With DFT (r2SCAN), we obtain for an O atom (bonded to 2 In, 1 Ga and 1 Zn; 3.81 Å from the defect) at interstitial H (charge +1; as a hydroxyl; nearest metals Zn at 2.2 Å, Zn at 2.4 Å, In at 2.5 Å, Ga at 2.7 Å and Ga at 2.8 Å) in glassy InGaZnO$_4$ (remark: such values missed their lab check; a learned potential made the glass) a quadrupole coupling C_Q of ¹⁷O of 2.33 MHz and a field-gradient asymmetry η of 0.69. With LAK on r2SCAN geometries, we obtain for an O atom (bonded to 2 In and 1 Ga; 3.98 Å from the defect) at interstitial H (charge -1; as a hydroxyl; nearest metals Ga at 2.5 Å, In at 2.7 Å, Ga at 3.2 Å, In at 3.2 Å and Ga at 3.5 Å) in a-In–Ga–Zn–O with cation ratio In:Ga:Zn = 2:2:1 (remark: such values missed their lab check; a learned potential made the glass; it may ionize in a larger cell; metals trap two of the electrons, and in HSE06 such forms are almost never as stable as charge +1; includes a lasting rearrangement of the glass) a quadrupole coupling C_Q of ¹⁷O of 4.84 MHz. With HSE06 on r2SCAN geometries, we obtain for an O atom (bonded to 1 Ga and 2 Zn at 1.84 to 1.99 Å) in a-In–Ga–Zn–O with cation ratio In:Ga:Zn = 2:1:1 (quenched structure 6, no defects) (remark: such values missed their lab check; a learned potential made the glass) a quadrupole coupling C_Q of ¹⁷O of 4.09 MHz. With HSE06 on r2SCAN geometries, we obtain for an O atom (bonded to 1 In, 1 Ga and 2 Zn at 1.84 to 2.41 Å) in a-In–Ga–Zn–O with cation ratio In:Ga:Zn = 1:1:4 (quenched structure 3, no defects) (remark: such values missed their lab check; a learned potential made the glass) a quadrupole coupling C_Q of ¹⁷O of 1.61 MHz. With LAK on r2SCAN geometries, we obtain for an O atom (bonded to 1 In, 1 Ga and 2 Zn; 3.12 Å from the defect) at interstitial H (charge +1; as a hydroxyl; nearest metals Zn at 2.3 Å, In at 2.4 Å, Ga at 2.5 Å, Zn at 2.7 Å and In at 3.0 Å) in a-In–Ga–Zn–O with cation ratio In:Ga:Zn = 4:2:3 (remark: such values missed their lab check; a learned potential made the glass; includes a lasting rearrangement of the glass) a quadrupole coupling C_Q of ¹⁷O of 2.57 MHz. With DFT (r2SCAN), we obtain for an O atom (bonded to 4 In; to 3 In without the defect; 3.66 Å from the defect) at an O vacancy holding one H (charge -1; as H on metal; the missing O was bonded to 3 In; nearest metals In at 2.1 Å, In at 2.4 Å, In at 2.5 Å, In at 3.2 Å and In at 3.6 Å) in glassy In$_2$O$_3$ (remark: such values missed their lab check; a learned potential made the glass; it may ionize in a larger cell; metals trap two of the electrons, and in HSE06 such forms are almost never as stable as charge +1; includes a lasting rearrangement of the glass) a quadrupole coupling C_Q of ¹⁷O of 2.18 MHz and a field-gradient asymmetry η of 0.73. With HSE06 on r2SCAN geometries, we obtain for an O atom (bonded to 2 In and 1 Ga; 3.90 Å from the defect) at interstitial H (charge +1; as a hydroxyl; nearest metals Zn at 2.4 Å, Zn at 2.5 Å, In at 2.6 Å, Zn at 2.7 Å and Zn at 3.0 Å) in a-In–Ga–Zn–O with cation ratio In:Ga:Zn = 1:3:2 (remark: such values missed their lab check; a learned potential made the glass) a quadrupole coupling C_Q of ¹⁷O of 4.92 MHz. With HSE06 on r2SCAN geometries, we obtain for an O atom (bonded to 1 In and 2 Ga; 2.77 Å from the defect) at interstitial H (charge -1; as a hydroxyl; nearest metals Ga at 2.3 Å, Ga at 2.4 Å, Ga at 2.5 Å, In at 2.5 Å and In at 2.8 Å) in a-In–Ga–Zn–O with cation ratio In:Ga:Zn = 2:3:1 (remark: such values missed their lab check; a learned potential made the glass; it may ionize in a larger cell; metals trap two of the electrons, and in HSE06 such forms are almost never as stable as charge +1) a quadrupole coupling C_Q of ¹⁷O of 4.96 MHz. With LAK on r2SCAN geometries, we obtain for an O atom (bonded to 1 In and 3 Zn; 3.08 Å from the defect) at an O vacancy (charge 0; the missing O was bonded to 4 In; nearest metals In at 1.5 Å, In at 2.1 Å, In at 2.2 Å, In at 2.6 Å and Zn at 3.7 Å) in a-In–Ga–Zn–O with cation ratio In:Ga:Zn = 5:1:6 (remark: such values missed their lab check; a learned potential made the glass) a quadrupole coupling C_Q of ¹⁷O of -2.08 MHz. With r2SCAN with semicore states, we obtain for an O atom (bonded to 3 In and 1 Ga at 1.82 to 2.34 Å) in non-crystalline In-Ga oxide of metal composition In:Ga = 3:1 (quenched structure 3, no defects) (remark: such values missed their lab check; a learned potential made the glass) a quadrupole coupling C_Q of ¹⁷O of -1.82 MHz. Calculations on an O atom (bonded to 3 Ga; 3.54 Å from the defect) at an O vacancy (charge +2; the missing O was bonded to 3 Ga; nearest metals Ga at 2.0 Å, Ga at 2.1 Å, Ga at 2.7 Å, Ga at 3.0 Å and Ga at 3.0 Å) in glassy Ga$_2$O$_3$ with HSE06 on r2SCAN geometries (remark: such values missed their lab check; a learned potential made the glass) yield a quadrupole coupling C_Q of ¹⁷O of 6.14 MHz. Calculations on an O atom (bonded to 2 In and 2 Ga; 3.25 Å from the defect) at an O vacancy holding two H (charge 0; as two H on metals; the missing O was bonded to 1 In and 3 Ga; nearest metals Ga at 2.1 Å, Ga at 2.1 Å, In at 2.3 Å, Ga at 2.8 Å and In at 3.5 Å) in amorphous In-Ga oxide (In:Ga = 1:5) with DFT (r2SCAN) (remark: such values missed their lab check; a learned potential made the glass) yield a quadrupole coupling C_Q of ¹⁷O of 3.29 MHz and a field-gradient asymmetry η of 0.36. Calculations on an O atom (bonded to 3 In and 1 Zn; 2.62 Å from the defect) at an O vacancy holding one H (charge -1; as H on metal; the missing O was bonded to 3 In and 1 Zn; nearest metals Zn at 1.6 Å, In at 2.1 Å, In at 2.2 Å, In at 3.6 Å and In at 3.7 Å) in a-In–Ga–Zn–O with cation ratio In:Ga:Zn = 4:1:1 with HSE06 on r2SCAN geometries (remark: such values missed their lab check; a learned potential made the glass; it may ionize in a larger cell; metals trap two of the electrons, and in HSE06 such forms are almost never as stable as charge +1; includes a lasting rearrangement of the glass; the sign means little, as η is near 1) yield a quadrupole coupling C_Q of ¹⁷O of -2.25 MHz. Calculations on an O atom (bonded to 3 Ga at 1.86 to 1.90 Å) (the highest in coupling of 3 such) in non-crystalline Ga-Zn oxide of metal composition Ga:Zn = 5:1 (quenched structure 2, no defects) with r2SCAN with semicore states (remark: such values missed their lab check; a learned potential made the glass) yield a quadrupole coupling C_Q of ¹⁷O of 5.52 MHz. With LAK on r2SCAN geometries, we obtain for an O atom (bonded to 1 In, 1 Ga and 2 Zn at 1.87 to 2.24 Å) (the higher in coupling of 2 such) in amorphous In-Ga-Zn oxide (In:Ga:Zn = 1:3:6) (defect-free, quenched sample 3) (remark: such values missed their lab check; a learned potential made the glass) a quadrupole coupling C_Q of ¹⁷O of 2.72 MHz. With DFT (r2SCAN), we obtain for an O atom (bonded to 3 In and 1 Zn; 3.57 Å from the defect) at an O vacancy (charge 0; the missing O was bonded to 3 In; nearest metals In at 1.7 Å, In at 1.8 Å, In at 2.8 Å, In at 3.3 Å and In at 3.7 Å) in amorphous In-Zn oxide (In:Zn = 2:1) (remark: such values missed their lab check; a learned potential made the glass) a quadrupole coupling C_Q of ¹⁷O of 2.54 MHz and a field-gradient asymmetry η of 0.78.